DFT results

[r2SCAN] Tl₃Sc₂US₆ (C2/m, No. 12): average net Bader charge per Tl atom = 0.60 e, average net Bader charge per Sc atom = 1.86 e, average net Bader charge per U atom = 1.98 e, average net Bader charge per S atom = -1.25 e
[r2SCAN+rVV10] C₂₆H₃₆Cd₂N₂S₆ (P-1, No. 2): average net Bader charge per N atom = -1.06 e, average net Bader charge per H atom = 0.07 e, average net Bader charge per Cd atom = 0.88 e, average net Bader charge per C atom = 0.01 e, average net Bader charge per S atom = -0.42 e
[r2SCAN+rVV10] PtC₁₀N₂H₁₀Cl₄ (C2/m, No. 12): average net Bader charge per N atom = -1.36 e, average net Bader charge per H atom = 0.21 e, average net Bader charge per Pt atom = 0.58 e, average net Bader charge per C atom = 0.22 e, average net Bader charge per Cl atom = -0.55 e
[r2SCAN+rVV10] ZrTi4Te8 (R-3m): average net Bader charge per Zr atom = 1.70 e, average net Bader charge per Ti atom = 1.43 e, average net Bader charge per Te atom = -0.93 e
[r2SCAN+rVV10] Pd₅RhSe₁₂ (C2/m, No. 12): average net Bader charge per Pd atom = 0.29 e, average net Bader charge per Rh atom = 0.33 e, average net Bader charge per Se atom = -0.15 e
[r2SCAN] SrPt2In (R-3m): average net Bader charge per Sr atom = 1.45 e, average net Bader charge per Pt atom = -1.04 e, average net Bader charge per In atom = 0.63 e
[r2SCAN] CsIn₃F₁₀ (Pmma, No. 51): average net Bader charge per Cs atom = 0.94 e, average net Bader charge per In atom = 2.24 e, average net Bader charge per F atom = -0.77 e
[r2SCAN] RaAgF₆ (R-3m, No. 166): average net Bader charge per Ag atom = 1.78 e, average net Bader charge per Ra atom = 1.82 e, average net Bader charge per F atom = -0.60 e
[r2SCAN] Sr₂Pt₄In₃Ga (P-4m2, No. 115): average net Bader charge per Sr atom = 1.46 e, average net Bader charge per Pt atom = -1.25 e, average net Bader charge per In atom = 0.56 e, average net Bader charge per Ga atom = 0.41 e
[r2SCAN] KBaBiO₄ (I4mm, No. 107): average net Bader charge per K atom = 0.84 e, average net Bader charge per Ba atom = 1.59 e, average net Bader charge per Bi atom = 2.57 e, average net Bader charge per O atom = -1.25 e
[r2SCAN] CaAg₂AlF₈ (P2/m, No. 10): average net Bader charge per Ag atom = 1.07 e, average net Bader charge per Ca atom = 1.70 e, average net Bader charge per Al atom = 2.64 e, average net Bader charge per F atom = -0.81 e
[r2SCAN] TlCrSeO₆ (P312, No. 149): average net Bader charge per Tl atom = 1.76 e, average net Bader charge per Cr atom = 1.90 e, average net Bader charge per Se atom = 2.83 e, average net Bader charge per O atom = -1.08 e
[r2SCAN+rVV10] KNa3Cl4 (Cmmm): average net Bader charge per K atom = 0.83 e, average net Bader charge per Na atom = 0.88 e, average net Bader charge per Cl atom = -0.87 e
[r2SCAN] KAlO₂ (Pbca, No. 61): average net Bader charge per K atom = 0.84 e, average net Bader charge per Al atom = 2.56 e, average net Bader charge per O atom = -1.70 e
[r2SCAN] Rb₂CeW₃O₁₂ (R-3m, No. 166): average net Bader charge per Rb atom = 0.92 e, average net Bader charge per Ce atom = 2.45 e, average net Bader charge per W atom = 3.20 e, average net Bader charge per O atom = -1.16 e
[r2SCAN+U+rVV10] SrIn₂TiF₈ (P2/m, No. 10): average net Bader charge per Sr atom = 1.74 e, average net Bader charge per In atom = 0.95 e, average net Bader charge per Ti atom = 2.57 e, average net Bader charge per F atom = -0.78 e
[r2SCAN+rVV10] VS₃ (P2₁/m, No. 11): average net Bader charge per V atom = 1.57 e, average net Bader charge per S atom = -0.52 e
[r2SCAN] Li2Cd3(SeO3)4 (P-1): average net Bader charge per Li atom = 0.91 e, average net Bader charge per Cd atom = 1.39 e, average net Bader charge per Se atom = 2.05 e, average net Bader charge per O atom = -1.18 e
[r2SCAN] CsCuMgF6 (Imma): average net Bader charge per Cs atom = 0.95 e, average net Bader charge per Cu atom = 1.78 e, average net Bader charge per Mg atom = 1.80 e, average net Bader charge per F atom = -0.75 e
[r2SCAN] NiIrGa (Cm): average net Bader charge per Ni atom = 0.10 e, average net Bader charge per Ir atom = -0.83 e, average net Bader charge per Ga atom = 0.73 e
[r2SCAN] Mg₅Pd₂ (P6₃/mmc, No. 194): average net Bader charge per Mg atom = 1.42 e, average net Bader charge per Pd atom = -3.56 e
[r2SCAN+U] K₄LaNp₃O₁₂ (C2/m, No. 12): average net Bader charge per K atom = 0.86 e, average net Bader charge per La atom = 2.18 e, average net Bader charge per Np atom = 2.79 e, average net Bader charge per O atom = -1.16 e
[r2SCAN+U] BaTi₆O₁₁ (Cmc2₁, No. 36): average net Bader charge per Ba atom = 1.66 e, average net Bader charge per Ti atom = 2.13 e, average net Bader charge per O atom = -1.31 e
[r2SCAN] Nb₁₀Ge₆N (P-31m, No. 162): average net Bader charge per Nb atom = 0.91 e, average net Bader charge per Ge atom = -1.24 e, average net Bader charge per N atom = -1.71 e